Simulation summary

Crystal, Space group, Theory, Result
In2Pd9Ti, P4/mmm, r2SCAN, avg. Bader charge (Ti) 1.60 e; avg. Bader charge (Pd) -0.36 e; avg. Bader charge (In) 0.83 e
Ba4GdCo3O12, Cm, r2SCAN+U shifted to the HSE06 gap, index of refraction at 589 nm approximately perpendicular to the bc-plane 2.92; b-axis refractive index at 589 nm 2.99; refractive index at 589 nm at 8° to the c axis 3.17
BaGeS3, P21/c, r2SCAN+rVV10, number of electrons in occupied 5p states per Ba atom 6.0; occupied Ba 5p band center relative to the valence band maximum -12.32 eV; number of electrons in occupied 4s states per Ge atom 1.2; occupied Ge 4s band center relative to the valence band maximum -9.88 eV; number of electrons in occupied 4p states per Ge atom 2.2; number of electrons in occupied 3p states per S atom 4.8
B2CuRh3, Ibam, r2SCAN, "abs. cross section per particle volume (small sphere in water, 400–700 nm) 17 μm²/μm³; abs. cross section per particle volume (small sphere in water, 700–1350 nm) 5.1 μm²/μm³"
B2CeIr2, Fddd, r2SCAN, resistivity–mean free path product along the worst axis 24.7 ×10⁻¹⁶ Ω m²; charge-current spin polarization Pj -21 %
Fe8GeZr3, R3m, r2SCAN, G-modulus 70.2 GPa; Young modulus 182 GPa; Poisson coefficient 0.29; density 7.63 g/cm³; hydrostatic bulk modulus 147 GPa; A^U 0.21
CuP2U, I4/mmm, r2SCAN, occupied P 3p band centre relative to EF -3.92 eV
SrAgBi, P63/mmc, r2SCAN+rVV10, "CIE 1976 lightness 80; CIELAB a* (+ red, − green) -7; color parameter b* 1; chroma (C*ab) 7"